PBEsol gives hexagonal In2Bi (space group P63/mmc, no. 194) a calculated band-gap energy of 0.0 eV.

r2SCANh gives tetragonal AgHg2InS4 (space group I-42m, no. 121) (+2% uniaxial strain parallel to [001]) a calculated band-gap energy of 0.9 eV.

HSE06 gives hexagonal MnAu5 (space group P-62m, no. 189) (applied [0001]–[1-100] shear of +4.5%) a calculated band-gap energy of 0.0 eV.

GW (G0W0 from HSE06) predicts that monoclinic InGaSTe2 (space group Cc, no. 9) (-0.5% biaxial strain parallel to (001)) has a calculated band-gap energy of 2.5 eV.